Computed values

SrNbNO2 (Ima2), As substituting for N, 1 in 6
functional: optB88-vdW
remark: doubtful: it includes the strain energy of another functional's geometry
ΔE_sub: 3.7 eV

rhombohedral Y2Pd6B (R-3m), (0001) slab, film thickness 4.6 Å
functional: r2SCAN
⟨dNN⟩: 2.296 angstrom
film thickness (nucleus to nucleus): 2.362 angstrom
shortest nearest-neighbor distance: 2.131 angstrom

triclinic Zr3TiMo2N6 (P-1), v_N^× (next to 2 Mo, 1 Ti and 3 Zr), 36-atom simulation cell, with respect to the elemental phases
functional: HSE06
remark: doubtful: it includes the strain energy of another functional's geometry
defect formation enthalpy ΔHf: 2.9 eV

monoclinic In3Ga2P2As3 (Cm)
functional: r2SCAN
electron band mass: 0.05 mₑ

LaIr2GeP (Cmme), Pb substituting for Ge, 1 in 6
functional: PET-MAD-S 1.6 (machine-learned potential)
ΔE_sub: 1.5 eV

alpha-FeSi2, Sc_Fe, sublattice concentration 1/8
functional: PBEsol
electronic DOS in a window of about ±0.4 eV centered on the Fermi energy: 0.493 states/eV per atom
DOS spin polarization near EF: 11.14 %
cell spin magnetic moment: 2.175 μ_B
highest spin magnetic moment among all atomic sites: 0.370 μ_B

Ca2AuGa (P4/mmm)
functional: PET-OMat-S (machine-learned potential)
enthalpy of formation: -0.6 eV atom⁻¹

tetragonal Sc2Ni9Ga (P4/mmm)
functional: PBEsol
electronic DOS in a window of about ±0.4 eV centered on the Fermi energy: 0.962 states/eV per atom
DOS spin polarization near EF: -22.45 %
highest spin magnetic moment among all atomic sites: 0.316 μ_B